First-principles data

Ni$_{2}$MnO$_{4}$ (Cmmm) was studied in r²SCAN+U, where its magnetization M equals 0.43 μB per atom. Within r²SCAN+rVV10, TlSbO$_{4}$ (Cmmm) is found to have a mean atomic volume of 13.1 Å^3/atom. As measured, HfN (NaCl type, Fm-3m) has a cohesive energy of 8.03 eV per atom. As measured, HfN (cubic, Fm-3m) has a density of 13.9 g/cm³. Within r2SCAN, HfN (P63/mmc) is found to have a density of 13.55 g/cm³, an E$_{compound}$ − E$_{competing}$ phases of 113 meV atom⁻¹, a cohesive energy of 7.34 eV/atom and a Fermi-level density of states of 0.17 per eV per atom. Within r²SCAN+U, Rb$_{2}$CrO$_{4}$ (P-3m1) is found to have a magnetization M of 0.00 μB per atom.